## FrFeC2O6 (R-3, no. 148)
r2SCAN+U shifted to the HSE06 gap results
onset of direct absorption at 1 per μm: 3.60 eV
theoretical onset above band gap: 0.08 eV
onset of direct absorption at 10 per μm: 3.72 eV
direct absorption at 589 nm: 0.00 per μm
efficiency of an ideal solar cell 0.5 μm thick by direct absorption: 0.9 %

## Ca5MnP4 (Cm)
r2SCAN meta-GGA results
mean Bader charge (Ca): 1.41 e
mean Bader charge (Mn): 0.80 e
mean Bader charge (P): -1.96 e

## Ag6Mg6Ca (Immm, no. 71)
r2SCAN meta-GGA results
mean Bader basin volume (Ca): 15.8 Å³
mean Bader basin volume (Mg): 9.6 Å³
mean Bader basin volume (Ag): 31.4 Å³

## TbCrO4 (terbium chromate(V)) (I41/a, no. 88)
r2SCAN+U results
Neel temperature without 4f moments: 5.9 K
mean field temperature without 4f moments: 8.3 K
Curie Weiss temperature without 4f moments: 6.3 K
magnon bandwidth: 9.5 meV
fastest magnon speed: 0.67 km/s
slowest magnon speed: 0.54 km/s

## Al12NbZr3 (P4mm, no. 99)
r2SCAN meta-GGA results
states at the Fermi level: 0.26 per eV per atom

## Sn3Mg4Ca (P4/mmm, no. 123)
r2SCAN meta-GGA results
electrons per atom (filled shells, Sn 5s): 1.6
band centre from the Fermi level (filled shells, Sn 5s): -7.98 eV
electrons per atom (filled shells, Sn 5p): 4.3
band centre from the Fermi level (filled shells, Sn 5p): -2.62 eV

## AlAu2Mg (P63/mmc, no. 194)
r2SCAN meta-GGA results
mean Bader basin volume (Mg): 6.0 Å³
mean Bader basin volume (Au): 28.4 Å³
mean Bader basin volume (Al): 8.6 Å³

## PtTiHf2 (P4/mmm, no. 123)
r2SCAN meta-GGA results
states at Fermi level with spin-orbit coupling: 0.56 per eV per atom
cohesive energy with spin-orbit coupling: 6.05 eV/atom